Computed values

r2SCAN+rVV10 run on C11H12Cl4CuN2 (C2/c) finished: electron effective mass at 4° from the a axis = 33 m₀
r2SCAN+rVV10 run on C26H31N3O6 (P1) finished: electron effective mass along a direction 8° from [110] = 7.7 m₀, electron effective mass along a direction 10° from [1−10] = 41 m₀
r2SCAN+U run on BiNiF5 (C2/c) finished: me* along b = 1.2 m₀, electron mass parallel to the c-axis = 6.8 m₀, me* (⊥ bc) = 27 m₀
DFT-r2SCAN run on Li2MnSnS4 (Pc) finished: conduction-band effective mass at 9° from the normal to the (001) plane = 0.83 m₀, electron effective mass at 9° from the a axis = 3.4 m₀, me* along b = 4.0 m₀
r2SCAN+rVV10 run on AgTcH2Cl8 (P-1) finished: electron m* at 2° relative to the c axis = 0.81 m₀, electron effective mass along a direction 11° from [110] = 10 m₀, electron effective mass along a direction 7° from [1−10] = 38 m₀
r2SCAN+rVV10 run on BaTeSe (C2) finished: effective mass of electrons along the crystallographic a axis = 0.094 m₀, me* along b = 0.30 m₀, effective mass of electrons along the ab-plane normal = 5.5 m₀
DFT-r2SCAN run on Li3LaBi2 (P-3m1) finished: electron eff. mass (ab plane) = 0.32 m₀, electron mass parallel to the c-axis = 0.45 m₀
DFT-r2SCAN run on K3Mg2ZnF9 (P-3m1) finished: electron eff. mass (ab plane) = 0.56 m₀, electron mass parallel to the c-axis = 0.60 m₀
r2SCAN+rVV10 run on K2CaZnAs2 (Ibam) finished: electron mass parallel to the c-axis = 0.18 m₀, effective mass of electrons along the crystallographic a axis = 0.23 m₀, me* along b = 0.26 m₀
DFT-r2SCAN run on V2O5 (C2/m) finished: me* along b = 1.4 m₀, mn* at 8° to the bc-plane normal = 3.5 m₀, electron m* at 8° relative to the c axis = 12 m₀
r2SCAN+rVV10 run on C8H8Br2 (P2_1/c) finished: electron m* at 12° relative to the c axis = 0.96 m₀, me* along b = 1.4 m₀, mn* at 12° to the bc-plane normal = 1.6 m₀
DFT-r2SCAN run on CaTaO2N (Pmc2_1) finished: me* along b = 0.79 m₀, effective mass of electrons along the crystallographic a axis = 0.88 m₀, electron mass parallel to the c-axis = 0.96 m₀
r2SCAN+rVV10 run on Tl3HgNp3S8 (P-1) finished: me* at 20° from the (010) plane normal = 1.4 m₀, electron effective mass at 8° from the a axis = 4.3 m₀
DFT-r2SCAN run on Cs4YF7 (C2/m) finished: me* along b = 0.49 m₀, conduction-band effective mass at 11° from the normal to the (001) plane = 0.61 m₀, electron effective mass at 11° from the a axis = 0.71 m₀
DFT-r2SCAN run on LiBi2InO6 (R3) finished: electron eff. mass (ab plane) = 1.6 m₀, electron mass parallel to the c-axis = 1.1 m₀
r2SCAN+U run on Rb3Zn2VF9 (P-3m1) finished: electron eff. mass (ab plane) = 0.48 m₀, electron mass parallel to the c-axis = 0.53 m₀
r2SCAN+rVV10 run on Sr2B2S5 (P1) finished: electron effective mass along a direction 7° from [1−10] = 1.3 m₀, mn* at 22° to the bc-plane normal = 3.5 m₀, electron m* at 3° relative to the c axis = 7.5 m₀
DFT-r2SCAN run on orthorhombic CaGeO3 perovskite finished: effective mass of electrons along the crystallographic a axis = 0.43 m₀, me* along b = 0.52 m₀, electron mass parallel to the c-axis = 0.60 m₀
DFT-r2SCAN run on K2TiTeO6 (R3) finished: electron eff. mass (ab plane) = 0.70 m₀
r2SCAN+rVV10 run on Tl2Sc2USe6 (C2/m) finished: electron effective mass at 3° from the a axis = 2.0 m₀, me* along b = 2.2 m₀, conduction-band effective mass at 3° from the normal to the (001) plane = 12 m₀
r2SCAN+rVV10 run on C32H26CuN8O10 (P-1) finished: me* at 2° from b = 45 m₀
r2SCAN+rVV10 run on CsAgS (Cmcm) finished: me* along b = 0.28 m₀, electron mass parallel to the c-axis = 0.36 m₀, effective mass of electrons along the crystallographic a axis = 0.99 m₀
r2SCAN+rVV10 run on ZnScInTe3 (P21/m) finished: electron effective mass along a direction 6° from [10−1] = 0.42 m₀, me* along b = 0.46 m₀, electron effective mass along a direction 21° from [101] = 1.4 m₀
DFT-r2SCAN run on Sm5Tb3N8 (R-3m) finished: electron eff. mass (ab plane) = 0.15 m₀, electron mass parallel to the c-axis = 0.16 m₀
r2SCAN+U run on Ca3Fe2Zr2SiO12 (I4_1/acd) finished: electron mass parallel to the c-axis = 13 m₀
DFT-r2SCAN run on FrRb2F3 (Immm) finished: effective mass of electrons along the crystallographic a axis = 0.40 m₀, me* along b = 0.43 m₀, electron mass parallel to the c-axis = 0.45 m₀
DFT-r2SCAN run on Na4CeDy3S8 (R-3m) finished: electron eff. mass (ab plane) = 0.62 m₀, electron mass parallel to the c-axis = 0.83 m₀
r2SCAN+rVV10 run on Cs4Rb3KH8 (R-3m) finished: electron eff. mass (ab plane) = 0.48 m₀, electron mass parallel to the c-axis = 0.61 m₀
r2SCAN+rVV10 run on Rb2PuI2Br4 (C2/m) finished: conduction-band effective mass at 21° from the normal to the (001) plane = 5.8 m₀, me* along b = 17 m₀
DFT-r2SCAN run on SrV2O6 (Pnma) finished: me* along b = 3.8 m₀, effective mass of electrons along the crystallographic a axis = 36 m₀
DFT-r2SCAN run on Ca3VN3 (Cmcm) finished: electron mass parallel to the c-axis = 0.80 m₀, effective mass of electrons along the crystallographic a axis = 1.3 m₀, me* along b = 1.4 m₀
r2SCAN+rVV10 run on Cs2GeSe2S (C2/m) finished: electron effective mass along a direction 13° from [101] = 1.4 m₀, electron effective mass along a direction 9° from [10−1] = 2.7 m₀, me* along b = 4.3 m₀